Computed values

interstitial B at the coincidence interface of IrAl(110) with Ta-terminated WC-type TaN(0001), most stable interstitial site, one solute atom per 1.14 nm², matched at 9:16 surface cells, rotated by 5.9°, TaN strained by -0.4% and -4.2%; r²SCAN (remark: not checked against measurements; an idealized interface, with no sites tried inside the TaN); interstitial segregation energy with respect to bulk IrAl (negative if segregation is exothermic) -4.22 eV
HfC (space group Fm-3m), Ru migration by the vacancy mechanism, on Hf's site, paired with a vacancy of Hf; r²SCAN; net atomic charge of Ru from Bader analysis, lowest-energy state 0.42 e; Ru magnetic moment in the lowest-energy configuration 0 μB; ΔV$_{rel}$ (ground state) -3.7 Å³; shortest Ru-C distance in the lowest-energy state 2.13 Å
a shorted capacitor of polar (Pca21) Hf0.5Zr0.5O2 (001) between W(110) electrodes, 8 cation planes thick, ordered alloy, bcc W strained to fit the film, single domain, polarization counted from cubic fluorite, with Ge in place of all the outermost cations at its top interface, polarized away from the top interface, at the interface that the polarization points toward; r2SCAN+rVV10 (remark: not checked against measurements; an interface reacted); height of the first electrode layer above the film's outermost cations 2.59 Å; corrugation of the electrode plane nearest the film 0.34 Å; Bader charge per unit area of the electrode half nearer the interface 0.12 e/nm²; mean Bader charge q$_{Bader}$ of the film's outermost O -1.26 e; max. height of film O above the film's terminating cation layer 0.95 Å
amorphous In-Ga-Zn oxide (In:Ga:Zn = 1:2:1), Ga atom (bonded to 4 O; 2.38 Å from the defect) at interstitial H (charge +1; as a hydroxyl; nearest metals Ga at 2.4 Å, Ga at 2.8 Å, Ga at 2.8 Å, Zn at 2.8 Å and Ga at 2.9 Å); HSE06 on r2SCAN geometries (remark: such values missed their lab check; a learned potential made the glass; includes a lasting rearrangement of the glass); ⁷¹Ga quadrupolar coupling constant C_Q -19.3 MHz
GaN(0001) at an Cl coverage of 3/4 relative to the outermost Ga atoms, one impact of a neutral 35 eV Ar atom, straight down the normal, aimed 1.42 Å off the Cl atom sitting 1.8 Å above the top and 0.16 Å off the Ga atom sitting 0.1 Å below the top, slab at 0 K; r²SCAN (remark: not checked against measurements; one trajectory, not a mean); net energy change of the relaxed slab plus any departed species at rest, relative to the pristine slab and the free projectile 3.54 eV
initially bare Nb(110), after adsorbing 9.8 Br per nm², reaction 1/2 Br2(g) → Br(surface), 0.92 nm² cell; r2SCAN+rVV10 (remark: this method missed its lab check); mean reaction energy between zero coverage and this coverage -2.86 eV; average reaction energy from 6.5 per nm² to this coverage -1.80 eV
amorphous indium-gallium oxide (1:1 In:Ga), Ga atom (neighbours O at 1.80, 1.82, 1.85 and 1.93 Å; nearest metal In at 3.00 Å; 3.06 Å from the defect) at interstitial H (charge +1; as a hydroxyl; nearest metals In at 2.5 Å, Ga at 2.5 Å, Ga at 2.7 Å, Ga at 3.1 Å and Ga at 3.1 Å); LAK on r2SCAN geometries (remark: such values missed their lab check; a learned potential made the glass; includes a lasting rearrangement of the glass); ⁷¹Ga quadrupolar coupling constant C_Q 20.3 MHz; EFG asymmetry parameter η 0.17
the gas-phase ligand exchange In(CH3)3 + BBr3 → In(CH3)2Br + BBr2CH3; PW6B95-D3(BJ)//ωB97X-D3(BJ) (remark: not checked against measurements); activation enthalpy at 298 K relative to the separated reactants on the singlet surface 12.2 kJ/mol
β-Si3N4(0001) with 6.0 NH2 and 6.0 NH per nm², band of the scissor of NH2 bonded to Si (6 modes per cell) at the reacting site before the step N-MoF5* + NH3 → N-MoF4(NH2)* + HF (earlier: MoF6 binds at N-H and loses F as HF; one surface proton had also moved), 1.5 nm² cell; GGA-PBEsol (remark: not checked against measurements; rough, from few k-points); infrared intensity per cell, sum of the two in-plane polarizations 44 km/mol
MgZn$_7$Se$_8$ (magnesium zinc selenide) (space group #216), Li interstitial, atomically ordered alloy; HSE06 + a hydrogenic model with r2SCAN's band mass (remark: a lower state may be missing; the host's gap may be too narrow; this method missed its lab check); charge-state transition level (+/0) referenced to the VBM 2.47 eV; charge-state transition level (+/0) under the CBM 0.02 eV
SiO$_2$/Al$_{0.25}$Ga$_{0.75}$N stack with interfaces on the polar Al$_{0.25}$Ga$_{0.75}$N faces, Ga dangling bond (backed by three N) (charge -1; 0.2 Å into the Al0.25Ga0.75N from the interface at the metal face (0001) of Al0.25Ga0.75N; nearest its centre are Ga at 0.0 Å, N at 2.2 Å and N at 2.2 Å) in a stack; PBEsol on HSE06 geometries (remark: atoms' shifts narrowly missed their lab check; one small model of the interface); initial-state Ga 2p BE with the defect minus that without it, for one atom 3.5 Å from the defect center -0.54 eV; initial-state Ga 2p BE with the defect minus that without it, for one atom 3.6 Å from the defect center -0.49 eV
amorphous indium-gallium oxide (1:5 In:Ga), Ga atom (with a share of the trapped electrons; neighbours O at 1.93, 1.97 and 2.00 Å; nearest metal Ga at 3.08 Å; 2.16 Å from the defect) at interstitial H (charge -1; as a hydroxyl; nearest metals Ga at 2.2 Å, Ga at 2.3 Å, In at 2.7 Å, Ga at 3.3 Å and Ga at 3.6 Å); r²SCAN (remark: such values missed their lab check; a learned potential made the glass; the structure isn't a minimum in HSE06; it may ionize in a larger cell; metals trap two of the electrons, and in HSE06 such forms are almost never as stable as charge +1); ⁷¹Ga quadrupolar coupling constant C_Q -23.0 MHz; EFG asymmetry parameter η 0.52
diffusion of zirconium along the Σ3 (111)[1$\bar{1}$0] symmetrical tilt grain boundary in face-centered cubic copper; GGA-PBEsol (remark: the same calculation in r2SCAN missed its lab check); segregation energy relative to the most stable site in bulk Cu (negative = favourable) 0.04 eV
tetragonal germania, As replacing Ge neighboring As replacing Ge, charge +1, spin 1/2, about C2v symmetry, nucleus: O with 1 As at 1.88 Å and 2 Ge at 1.88 to 1.93 Å, 1.88 Å from the atom with the most spin, mean of 2 alike; r2SCAN on HSE06 geometries (remark: this charge is never the stable one; in a test radical the isotropic part was over 25% off the all-electron value); isotropic hyperfine parameter a for ¹⁷O -85.4 MHz; axial component of the ¹⁷O hyperfine tensor, (A∥ − A$_{iso}$)/2 -12.9 MHz
SiO$_2$ on (111) silicon, Si dangling bond (backed by three Si, a centre of the Pb family) (charge 0; spin moment 1 μB; 1.1 Å into the Si from the interface; nearest its centre are Si at 0.0 Å, Si at 2.3 Å and Si at 2.3 Å) in a stack; PBEsol on HSE06 geometries (remark: atoms' shifts narrowly missed their lab check; one small model of the interface); change in Si 2p binding energy on introducing the defect (initial-state model, 2-atom average at 3.8 Å from the defect centre) 0.00 eV; change in Si 2p binding energy on introducing the defect (initial-state model, 4-atom average at 3.9 Å from the defect centre) 0.00 eV; initial-state O 1s BE with the defect minus that without it, for one atom 3.9 Å from the defect center -0.02 eV
amorphous gallium-zinc oxide (5:1 Ga:Zn), Ga atom (bonded to 4 O; 3.30 Å from the defect) at interstitial H (charge -1; as a hydroxyl; nearest metals Zn at 2.3 Å, Ga at 2.3 Å, Ga at 2.4 Å, Ga at 2.7 Å and Ga at 3.0 Å); r²SCAN (remark: such values missed their lab check; a learned potential made the glass; metals trap two of the electrons; includes a lasting rearrangement of the glass; the sign means little, as η is near 1); ⁷¹Ga quadrupolar coupling constant C_Q -19.7 MHz; EFG asymmetry parameter η 0.91
fluorinated (111) facet of bixbyite Y$_2$O$_3$ carrying 3.1 F per square nanometre, reaction Y* + 3 F* + CH3OH(g) → Y vacancy + YF2(OCH3)(g) + HF(g) at a top Y atom (originally bonded to 3 O and 3 F), in-plane supercell area: 1.94 nm2; RPBE//r2SCAN+rVV10 (remark: r2SCAN+rVV10 missed its lab check on which materials etch); energy of the overall reaction per atom removed 6.69 eV
the gas-phase dissociation W(CO)3(N2) → W(CO)3 + N2; CCSD(T)//ωB97X-D3(BJ) (remark: not checked against measurements); energy required to break the bond at T = 0 K 0.93 eV
reaction Ir(CH2CHCHCH2)(Cp)* → Ir(cyclo[CCHCHCHCH])(CH2CHCHCH2)* + H* on Ir(111) precovered with 7.4 O per nm², periodic surface cell of 1.61 square nanometres; harmonic transition-state theory on optB88-vdW//rev-vdW-DF2 (remark: the same calculation in rev-vdW-DF2 missed its lab check on clean surfaces' barriers; may be too fast, as any rise to the separated fragments isn't counted); log₁₀ of the forward rate constant k$_f$ (s⁻¹) at 200 °C 9.9; log₁₀ of the forward rate constant k$_f$ (s⁻¹) at 300 °C 10.6; log₁₀ of the forward rate constant k$_f$ (s⁻¹) at 400 °C 11.1
a shorted capacitor of polar (Pca21) Hf0.5Zr0.5O2 (111) between Ru(0001) electrodes, 6 cation planes thick, ordered alloy, hcp Ru strained to fit the film, abrupt single-domain model, polarization counted from cubic fluorite, with Ta in place of the metal of the electrode's first plane at its top interface, polarized toward the top interface; r2SCAN+rVV10 (remark: not checked against measurements; the film became distorted at an interface); P$_z$(film center)/P$_z$(bulk) 81 %
corundum (aluminum oxide), F replacing O neighboring Cl replacing O, lowest formation energy configuration for each q; DD-r2SCAN (remark: the pair may not be bound; its two charges lie on unlike sites or axes; not checked against measurements); charge-state transition level (2+/0) referenced to the VBM 8.15 eV; pressure coefficient of ε(+2/0) − E$_V$ 10 meV/GPa; pressure coefficient of E$_C$ − ε(+2/0) 40 meV/GPa
Ge-doped monoclinic Hf$_{0.75}$Zr$_{0.25}$O$_2$ (P21/c) with 3.12% of cation sites substituted, no applied stress, one SQS realization with cell contents Hf$_{23}$Zr$_8$GeO$_{64}$; r2SCAN+rVV10; monoclinic angle 99.1 deg; V per cation 34.39 Å³
amorphous gallium-zinc oxide (1:2 Ga:Zn), O atom (bonded to 2 Ga and 1 Zn; to 1 Ga and 3 Zn without the defect; 3.47 Å from the defect) at an O vacancy holding one H (charge +1; as H on metal; the missing O was bonded to 1 Ga and 3 Zn; nearest metals Zn at 1.7 Å, Zn at 2.3 Å, Zn at 2.5 Å, Zn at 2.6 Å and Ga at 3.3 Å); HSE06 on r2SCAN geometries (remark: such values missed their lab check; a learned potential made the glass; includes a lasting rearrangement of the glass); ¹⁷O NMR quadrupolar coupling parameter C_Q 2.65 MHz
otherwise H-covered Ge(001)-2×1, reaction SiH2Cl2(g) → SiH2Cl* + Cl* (dissociative adsorption; SiH2Cl goes to the Ge atom and Cl to the B atom) at the two atoms of one dimer (bare Ge and bare B), 2.56 nm² cell; HSE06-D3(BJ)//r2SCAN+rVV10 with a ωB97M-V cluster correction (remark: r2SCAN+rVV10 missed its lab check on barriers); E$_a$ from the adsorbed state 0.65 eV; apparent activation energy (TS relative to the separated reactants) 0.15 eV; overall kinetic barrier (largest cumulative energy climb between any state and a later one) 0.65 eV